Formula & System & Theory & Remark & avg. NN distance rNN [angstrom] & Thickness d from the bottommost to the topmost atom [angstrom] & Shortest Fe–neighbor distance in the first coordination shell [angstrom] & Longest Fe bond length in the first coordination shell [angstrom] \\
\hline
FeSe & 2D slab, in-plane strain: +1.5%, biaxial & DFT-PBE & doubtful & 2.307 & 2.712 & 2.307 & 2.640 \\